- CdSr3O4 in No. 221: PBEsol+U calculated minimum direct band gap 0.641 eV
- TiHf4Se5Te5 in No. 156: HSE06 N(E) within ~0.4 eV of EF 0.179 states/eV per atom